HgZnSe2 (space group I-42d); PBEsol; unit-cell edge length a 5.907 Å; cell length c 11.66 Å; ρ_calc 6.920 g/cc; average distance from each atom to its closest neighbor 2.499 Å; average nearest-neighbor distance around Zn (CN = 4) 2.447 Å
Ti5MoRu4 (space group P4/mmm), (110) face, t_film = 8.6 Å; PBEsol; E_surf 2.8 J m⁻²
BaLa2O2 (space group I4/mmm), (101) surface, 4.1 Å film; r2SCAN; EA 2.0 eV
Ge3Si (space group Pmc21), neutral Si antisite on the Ge site (site 3 of 3), periodic cell with 32 atoms; MS1; calculated largest spacing between adjacent energy levels near the Fermi level 0.602 eV; calculated HOMO-LUMO gap 0.602 eV
Ag3Cu (space group P4/nmm), (001) surface, 15.3 Å film; HSE06 (remark: doubtful: it includes the strain energy of another functional's geometry); E_surf 0.8 J m⁻²
NpO2F2 (space group R-3m), sheet, 3 layers; rVV10 (remark: doubtful: the gap is so narrow that the bands may be inverted); reciprocal of the direction-averaged inverse hole effective mass 7.759 m0
ScFeIrRh (space group F-43m), (110) face, t_film = 8.7 Å; PBEsol; average distance from each atom to its closest neighbor 2.588 Å; slab thickness between the outermost nuclei 7.037 Å; shortest nearest-neighbor distance 2.539 Å
LaAgCdP2 (space group P3m1), neutral Cd antisite on the La site, 45-atom simulation cell, with respect to the elemental phases; SCAN+rVV10 (remark: doubtful: it includes the strain energy of another functional's geometry); energy of formation 4.9 eV
Au5Cu3 (space group P4/mmm), (110) face, t_film = 8.0 Å; AM05 (remark: doubtful); density of states N(E) averaged over approximately EF ± 0.2 eV 0.322 states/eV per atom
Nb2RuTe4 (space group C2/m), (110) surface, 7.1 Å film; r2SCAN; E_surf 0.6 J m⁻²
In4P2AsSb (space group Cm), neutral P-on-Sb antisite (site 2 of 2), 32-atom cell, from the pure elements; LDA (remark: doubtful: it includes the strain energy of another functional's geometry); energy of formation -0.1 eV
AlPSe3 (space group C2/m), neutral Se vacancy (next to 2 Al and 1 P), 30-atom simulation cell, with respect to the elemental phases; r²SCAN+D3(BJ) (remark: doubtful); energy of formation 2.0 eV
CuPSe (space group Pnma), substitutional Ni impurity at the Cu site, 1/8 substitution; PBEsol; substitution energy E_sub 0.0 eV
La2Cu3Ga4Al (space group P-4m2); r²SCAN+SOC; density of states N(E) averaged over approximately EF ± 0.4 eV 0.440 states/eV per atom
TaIrZn2 (space group F-43m), Al substituting for Zn (next to 4 Ir and 4 Zn), 1 in 16; HSE06 (remark: doubtful); total magnetization of the cell 0.250 μ_B; maximum local spin moment 0.029 μ_B
La2AuZnSi2 (space group P-6m2), neutral Au vacancy, periodic cell with 24 atoms; PBEsol; density of states N(E) averaged over approximately EF ± 0.4 eV 0.684 states/eV per atom
Sc6Zn5Sn, slab model of the (010) surface, slab thickness ca. 7 Å, Miller indices {110} referred to the underlying cubic lattice; PBEsol; work function 3.9 eV
IrCo4Al5 (space group P4/mmm), (101) face, t_film = 11.2 Å; PET-OMat-S (machine-learned potential); E_surf 2.6 J m⁻²
RbKCdO2 (space group I4mm); SevenNet-l3i5 (machine-learned potential); Hill-averaged shear modulus GH 12.34 GPa; VRH-averaged elastic modulus E 31.57 GPa; elastic stiffness coefficient c11 30.98 GPa; elastic stiffness coefficient c12 10.77 GPa; elastic stiffness coefficient c13 18.23 GPa; elastic stiffness coefficient c33 84.67 GPa
TiPt2S2Se4 (space group P-3m1), neutral Ti vacancy, 36-atom simulation cell, with respect to the elemental phases; MACE-MPA-0 (machine-learned potential) (remark: doubtful: it includes the strain energy of another functional's geometry); energy of formation 5.4 eV
Cr7NiMo8B8 (space group Cm); r2SCAN; density of states N(E) averaged over approximately EF ± 0.4 eV 0.674 states/eV per atom; E_mix (ref. CrMoB and NiMoB, both P4/nbm) 7.763 meV/atom
HfTi2C (space group Cmmm), neutral O interstitial, 36-atom cell; r2SCAN; density of states N(E) averaged over approximately EF ± 0.4 eV 0.693 states/eV per atom
Hf2V3Rh (space group R-3m), neutral V-on-Hf antisite, 24-atom cell, from the pure elements; PBEsol; energy of formation 1.1 eV
Pt5Pd4 (space group Immm), (010) face, t_film = 8.3 Å; PBEsol; E_surf 2.3 J m⁻²
SnW2MoS8 (space group Pmm2), substitutional In impurity at the W site (site 1 of 2), 1/4 substitution; HSE06+D3(BJ); substitution energy E_sub 4.4 eV
CoGa2 (space group Cmcm), (001) face, t_film = 12.1 Å; HSE06; calculated bandgap energy 0.0 eV
IrPd2Te6 (space group P-31m), (10-10) surface, 12.3 Å film; HISS; work function 5.0 eV
SnGa4S7 (space group Pc); PET-OMat-S (machine-learned potential); formation energy per atom -0.7 eV atom⁻¹
La3Te4 (space group I-43d), substitutional Br impurity at the Te site, 1/16 substitution; HSE06; density of states N(E) averaged over approximately EF ± 0.4 eV 0.540 states/eV per atom
PdGeBi (space group C2/m), (100) face, t_film = 8.8 Å; HISS (remark: doubtful: it includes the strain energy of another functional's geometry); E_surf 0.5 J m⁻²
ScNi2Ag (space group P4/mmm); r²SCAN+SOC; density of states N(E) averaged over approximately EF ± 0.4 eV 0.397 states/eV per atom
Hf2Ti3Rh (space group R-3m), neutral Ti vacancy, periodic cell with 24 atoms; PBEsol; mean outward displacement of first-shell atoms from the defect site -0.022 Å; largest displacement magnitude among host-lattice atoms 0.144 Å